ωB97M-V//ωB97X-D3(BJ) predicts that the gas-phase dissociative ionization e⁻ + ZrO(OH) → Zr(OH) + O⁺ + 2 e⁻ (remark: not checked against measurements) has a thermochemical reaction threshold ΔE(0 K) of 21.31 eV.
r2SCAN+rVV10 gives La-substituted polar orthorhombic Hf0.5Zr0.5O2 with La on 6.25% of cation sites and 1.56% of the O sites vacant to compensate it ((111) film, in-plane biaxial strain -2%, a single quasi-random Hf15Zr15La2O63 configuration) an effective coordination number of La of 6.6, a mean bond distance of La to its bonded neighbours of 2.386 angstrom, an effective coordination number of Hf of 6.7, a mean bond distance of Hf to its bonded neighbours of 2.119 angstrom, an effective coordination number of Zr of 6.5 and a mean bond distance of Zr to its bonded neighbours of 2.126 angstrom.